With PET-OMat-S (machine-learned potential), we obtain for orthorhombic FeSeS in Pmn21 a volume of 15 Å³ per atom.
With MS2, we obtain for tetragonal CaAu2In in P4/mmm a volume of 21 Å³ per atom.